Simulation summary

DFT-LDA predicts that tetragonal barium lead fluoride BaPbF$_4$ in P4/mmm has an enthalpy of mixing ΔH$_{mix}$ from the Fm$\bar{3}$m end members PbF$_2$ and BaF$_2$ of 6.179 meV per atom.